DFT results

We ran HSE06 on AlGaAs₂ [Cm, monoclinic] and found that its calculated widest gap near the Fermi level is 1.849 eV and its calculated gap between filled and empty levels is 1.849 eV.

We ran MACE-MPA-0 (machine-learned potential) on TiVTe4 [P2/m] (remark: doubtful: it includes the strain energy of another functional's geometry) and found that its energy of formation is -0.5 eV/atom.

We ran PBE0@PBE on a sheet of Al6Se5S and found that its electron affinity is 3.4 eV.

We ran HSE03 on a (11-20) slab of InB₃P₂Sb₂ [R3m, rhombohedral] (7.4 Å film) and found that its electron affinity is 4.2 eV.

When a sheet of Ti₂Cl₃Br₃ [Cm, monoclinic] (2 layers) is calculated with PBE+D3(BJ), the net moment is 0.2 μB/atom.

We ran PET-OMAD-S (machine-learned potential) on a (1 1 0) slab of PtAu [P4/mmm, tetragonal] (10.1 Å film) and found that its surface energy is 1.6 J/m2.

We ran r²SCAN on CdZnGeO₄ [Imma, orthorhombic] (remark: doubtful: it includes the strain energy of another functional's geometry) and found that its energy of formation is -1.6 eV/atom.

When a sheet of 1T-PtS2 [P-3m1] (3 layers) is calculated with HSE06@PBE, the ionization energy is 5.9 eV.